DFT results

Q: What does HSE06 give for KCaN₃H₆ (P2₁/c)?
A: The calculated smallest valence-to-conduction band separation at the same k-point is 3.68 eV and the calculated band-gap energy (incl. SOC) is 3.61 eV.

Task: estimate the r²SCAN result for Cu2In2TeS3 (C2).
Answer: calculated smallest valence-to-conduction band separation at the same k-point 0.34 eV and calculated band-gap energy (incl. SOC) 0.32 eV